Simulation summary

| Crystal | Theory | Remark | Segregation energy referenced to the identical defect in bulk RuAl (negative values favor segregation) [eV] |
|---|---|---|---|
| diffusion of the Ru self-interstitial along the Σ7 (321)[-111] symmetric tilt grain boundary in CsCl-type RuAl | RPBE | not checked against measurements | -3.24 |